DFT results

Calculations on CaAgNi4 (space group I-4m2) with DFT-PBEsol yield an atomic volume of 13.5 Å³ per atom.

With PET-MAD-S 1.6 (machine-learned potential), we obtain for Nb4Au(100) (space group C2/m) (20.2 Å film) a surface energy per unit area of 3.31 J/m^2.

With SevenNet-0 (machine-learned potential), we obtain for a Mn dopant on a Pb site (Mn_Pb) in lead diselenide (space group I4/mcm) (1 in 8) a ΔE_sub of 0.80 eV.

With DFT-PBEsol, we obtain for Co3NiCu3 (space group Imm2) a total magnetic moment per atom of 0.76 μ_B/atom.

With N12, we obtain for LuPd2Si (space group Pnma) a density of states within about 0.4 eV of the Fermi energy of 0.385 states/eV per atom.

Calculations on a N dopant on a S site (N_S) in strontium disulfide (space group C2/c) (1 in 16) with DFT-r2SCAN yield a lattice parameter along the a axis of 8.989 Å, a cell parameter along the b axis of 4.546 Å, a length of lattice vector c of 8.377 Å, an average distance from the dopant site to its nearest neighbor of 1.667 Å and a per-atom volume change ΔV/V0 of -1.917 %.

With DD-r2SCANH, we obtain for Sn substituting for Ga (site 1 of 2) in Ga2PbBr6 (space group R3) (1 in 8) (remark: doubtful) a theoretical maximum gap around the Fermi energy of 2.347 eV.

With r2SCAN+SOC, we obtain for RbHg (space group P-1) a density of states within about 0.4 eV of the Fermi energy of 0.561 states/eV per atom.

Calculations on L10 CoNi(110) (6.9 Å film) with TM yield a work function of 4.75 eV.

With DFT-HSE06, we obtain for AuCu2SiS4 (space group I-42m) (remark: doubtful: the average over energy may be far from the value at the Fermi level itself, and can even change the other way) a density of states within about 0.4 eV of the Fermi energy of 0.390 states/eV per atom.

Calculations on CaVF5 (space group C2/c) with DFT-r2SCAN yield a largest atomic spin magnetic moment of 1.623 Bohr magnetons.

Calculations on half-Heusler TaCoSn with DFT-r2SCAN yield a hole effective mass mh* harmonically averaged over directions of 1.201 m_e.

With SevenNet-l3i5 (machine-learned potential), we obtain for Zr2CoSi(010) (space group Pmc2_1) (15.9 Å film) a surface energy per unit area of 1.81 J/m^2.

Calculations on CrRu2(10-10) (space group P6_3/mmc) (14.2 Å film) with DFT-PBEsol yield a total magnetic moment per atom of 0.14 μ_B/atom.

With PET-OMat-S (machine-learned potential), we obtain for V4SbSe8(001) (space group F-43m) (5.1 Å film) a surface energy per unit area of 0.16 J/m^2.

Calculations on a neutral As vacancy (V_As) (site 3 of 5) in In7GaAs5Sb3 (space group R3m) (48-atom cell, from the pure elements) with DFT (LDA) (remark: doubtful: it includes the strain energy of another functional's geometry) yield an E_f of 2.62 eV.